Q: What does r²SCAN give for the (001) surface plane of orthorhombic SrZrO3 (strontium zirconium oxide) (Pnma) (top layer 2 O, then O)?
A: The outward relaxation of surface O atoms relative to the slab center is -0.33 Å.

Q: What does r²SCAN+rVV10 give for the (010) surface of RbAuSe (Cmcm) (ending in Se over Rb)?
A: The outward relaxation of surface Se atoms relative to the slab center is 0.01 Å.

Q: What does r²SCAN give for the (100) surface plane of orthorhombic ErIrSi (Pnma) (top layer a half layer of Er, then Ir)?
A: The outward relaxation of surface Er atoms relative to the slab center is -0.20 Å.

Q: What does r²SCAN give for the (001) surface of BaCrS2 (P4/nmm) (ending in S over Ba)?
A: The outward relaxation of surface S atoms relative to the slab center is -0.01 Å.

Task: estimate the r²SCAN result for the (100) surface plane of tetragonal BaZrO3 (BZO) (I4/mcm) (top layer O, then BaZrO).
Answer: outward relaxation of surface O atoms relative to the slab center -0.39 Å

Task: estimate the r²SCAN+rVV10 result for the (10-2) surface plane of monoclinic K2NdP2S7 (P21/c) (top layer K, then S).
Answer: outward relaxation of surface K atoms relative to the slab center -0.55 Å

Task: estimate the r²SCAN result for the (0001) surface plane of hexagonal SrLaGa4 (P6/mmm) (top layer a half layer of Sr, then 2 Ga).
Answer: outward relaxation of surface Sr atoms relative to the slab center -0.38 Å

Task: estimate the r²SCAN result for the (10-12) surface plane of trigonal CsTa3O6(SeO3)2 (P-3m1) (top layer O, then O and Se).
Answer: outward relaxation of surface O atoms relative to the slab center 0.33 Å

Q: What does r²SCAN give for the (110) surface plane of tetragonal Pr5GeSi2 (I4/mcm) (top layer a half layer of Pr2Ge2, then 2 Pr)?
A: The outward relaxation of surface Pr atoms relative to the slab center is 0.04 Å and the outward relaxation of surface Ge atoms relative to the slab center is -0.32 Å.

Task: estimate the r²SCAN result for the (001) surface plane of monoclinic ordered NiGe0.75Si0.25 (P21/m) (top layer Ge, then Ni and Ni).
Answer: outward relaxation of surface Ge atoms relative to the slab center -0.08 Å

Task: estimate the r²SCAN result for the (101) surface plane of tetragonal NaAlGe (P4/nmm) (top layer Na, then Al).
Answer: outward relaxation of surface Na atoms relative to the slab center -0.18 Å

Q: What does r²SCAN give for the (010) surface plane of monoclinic Sc2Se2S (C2/m) (top layer ScSe2, then Sc2S2)?
A: The outward relaxation of surface Sc atoms relative to the slab center is -0.29 Å and the outward relaxation of surface Se atoms relative to the slab center is 0.07 Å.

Q: What does r²SCAN give for the (111) surface plane of cubic MgSc2O4 (Fd-3m) (top layer a half layer of Sc, then Mg)?
A: The outward relaxation of surface Sc atoms relative to the slab center is -0.14 Å.

Task: estimate the r²SCAN+U result for the (110) surface plane of orthorhombic Ce2NCl3 (Ibam) (top layer a half layer of Cl, then Cl).
Answer: outward relaxation of surface Cl atoms relative to the slab center -0.19 Å

Task: estimate the r²SCAN+U+rVV10 result for the (001) surface plane of orthorhombic TiOCl (titanium(III) oxide chloride) (Pmmn) (top layer Cl, then Ti).
Answer: outward relaxation of surface Cl atoms relative to the slab center -0.01 Å

Q: What does r²SCAN give for the (010) surface plane of orthorhombic BaCuTe2O7 (Ama2) (top layer Ba, then 2 O)?
A: The outward relaxation of surface Ba atoms relative to the slab center is -0.46 Å.